Simulation summary

* Hf<sub>4</sub>C<sub>2</sub>AsSe (space group #187): WC DOS within ~0.2 eV of E<sub>F</sub> 0.324 states/eV per atom
* PdNiGe (space group P4/nmm): r²SCAN DOS within ~0.2 eV of E<sub>F</sub> 0.161 states/eV per atom
* Nb<sub>3</sub>CN<sub>2</sub> (space group #71), under +3% shear between [010] and [001]: r²SCAN average nearest-neighbour interatomic distance 2.172 angstrom, minimum distance from N to its nearest neighbors 2.209 angstrom, d<sub>max</sub> from N to its first coordination shell 2.286 angstrom
* CdSnBr<sub>6</sub> (space group #148), lattice parameters set to CdOsBr<sub>6</sub> values: r²SCAN onset of the high-absorption region (α ≥ 10/μm) 2.383 eV, 589 nm reflectivity 20.31 %, refractive index at 589 nm 2.619, absorption index k at 589 nm 0.220, refractive index at 193 nm 2.369, absorption index k at 193 nm 1.118